Simulation summary

## (10-1)-oriented triclinic Ca8Ti7TcO24 surface in P-1
r2SCAN results
surface energy γ: 1.3 J/m2